DFT results

1. Co₂AlSi₂(011̄1) (P3̄m1) grown on ZrW₂(100) (Fd3̄m): r2SCAN+rVV10 W_sep 4.67 J/m², shortest interfacial contact distance 2.39 angstrom, Φ(Co₂AlSi₂) − Φ(ZrW₂) 0.51 eV